{"formula": "amorphous InGaZnO4 generated with a cooling rate of 3 K/ps", "case": "O atom (bonded to 2 Ga and 1 Zn; 2.89 Å from the defect) at an O vacancy (charge +2; the missing O was bonded to 1 In and 1 Ga; nearest metals In at 2.3 Å, Zn at 2.9 Å, Ga at 3.1 Å, In at 3.2 Å and In at 3.3 Å)", "xc": "r2SCAN meta-GGA", "remark": "not checked against measurements; a learned potential made the glass; includes a lasting rearrangement of the glass; without the cell's charged background, about 0.2 eV higher per unit of positive charge; with the core hole its sign may differ", "initial-state O 1s binding energy relative to the average for oxygen in the defect-free film [eV]": 0.65, "O 1s binding energy shift in the initial-state approximation, relative to the same atom without the defect [eV]": 0.32}